Simulation summary

Q: What does GGA-PBEsol give for YHfCoAs2 (P63mc)?
A: The E_f is -1.2 eV/atom.

Q: What does GGA-PBEsol give for rhombohedral Cu₂NiSr (R3m)?
A: The E_f is 0.0 eV/atom.

Q: What does PET-OMAD-S (machine-learned potential) give for orthorhombic HgCdZn₂As₈ (C222)?
A: The E_f is 0.0 eV/atom.

Task: estimate the GGA-PBEsol result for Hf2ZrAlN (Cmc21).
Answer: E_f -1.0 eV/atom

Q: What does PET-OMat-S (machine-learned potential) give for cubic Cd₃AlPd₁₂ (Im3̄m)?
A: The E_f is -0.3 eV/atom.

Task: estimate the GGA-PBEsol result for cubic AlY₃N₄ (Pm3̄m).
Answer: E_f -1.5 eV/atom

Q: What does DFT-LDA give for Y4InSe3 (I4/mmm)?
A: The E_f is -1.6 eV/atom.

Task: estimate the r2SCAN+SOC result for tetragonal RuGeSi (P4/nmm).
Answer: E_f -0.3 eV/atom

Task: estimate the HSE result for tetragonal PdMgSrGe₂ (I4̄m2) (remark: doubtful: it includes the strain energy of another functional's geometry).
Answer: E_f -0.6 eV/atom

Task: estimate the PET-OMAD-S (machine-learned potential) result for tetragonal Rh₃BSn (I4/mcm).
Answer: E_f -0.5 eV/atom

Task: estimate the PET-OMat-S (machine-learned potential) result for Cs3Cl2Br (P-3m1).
Answer: E_f -2.1 eV/atom

Q: What does r2SCAN+D3(BJ) give for Pt5Se9Te (Cm)?
A: The E_f is -0.4 eV/atom.

Task: estimate the mBEEF result for tetragonal Al₂BP₂As (I4̄m2) (remark: doubtful: it includes the strain energy of another functional's geometry).
Answer: E_f -0.4 eV/atom

Task: estimate the GGA-PBEsol result for monoclinic BiPt₂SbAs₂ (P2₁).
Answer: E_f -0.4 eV/atom

Q: What does PET-OMat-S (machine-learned potential) give for a nanosheet of monoclinic PtZrSe₂Te₂ (Cm) (1-layer-thick film) (remark: doubtful: it includes the strain energy of another functional's geometry)?
A: The E_f is -0.7 eV/atom.

Task: estimate the rev-vdW-DF2 result for WMoS2Se2 (C2/m) (remark: doubtful: it includes the strain energy of another functional's geometry).
Answer: E_f -0.8 eV/atom